With r²SCAN+rVV10, we obtain for HF/AlN(101̄0) (4.3 molecules nm⁻² adsorbed on the clean surface) (0.93 nm² cell) a valence band maximum of the slab's upper half relative to vacuum of -7.47 eV and an E_CBM − E_vac for the slab's top half of -3.17 eV.

Calculations on a rearranged form of amorphous SiO2 with OH, after adsorbing 0.7 HCl per nm² (1.45 nm² cell) with HSE06//r²SCAN+rVV10 (remark: one patch of a glass that a learned potential made) yield a valence band maximum of the slab's upper half relative to vacuum of -9.04 eV and an E_CBM − E_vac for the slab's top half of -1.69 eV.

Calculations on the restructured bare (010) surface of β-Ga₂O₃ following adsorption of 2.9 hydrogen atoms per square nanometer (1.37 nm² cell) with HSE06//r²SCAN+rVV10 (remark: a rebuilt layer, which a real surface needn't reach) yield a valence band maximum of the slab's upper half relative to vacuum of -7.84 eV and an E_CBM − E_vac for the slab's top half of -3.40 eV.

With HSE06//r²SCAN+rVV10, we obtain for initially bare amorphous Al2O3, after replacing 2.7 O per nm² by 2 Cl each (1.11 nm² cell) (remark: a rebuilt layer, which a real surface needn't reach; one patch of a glass that a learned potential made) a valence band maximum of the slab's upper half relative to vacuum of -8.55 eV and an E_CBM − E_vac for the slab's top half of -3.35 eV.

Calculations on the bare (1̄11) surface of monoclinic HfO₂ (1.31 nm² cell) with HSE06//r²SCAN+rVV10 yield a valence band maximum of the slab's upper half relative to vacuum of -7.53 eV and an E_CBM − E_vac for the slab's top half of -1.91 eV.

Calculations on β-Si₃N₄(0001) with 6.0 NH₂ and 6.0 NH per nm², after replacing 6.0 NH₂ per nm² by Br (1.50 nm² cell) with HSE06//r²SCAN+rVV10 yield a valence band maximum of the slab's upper half relative to vacuum of -7.03 eV and an E_CBM − E_vac for the slab's top half of -1.26 eV.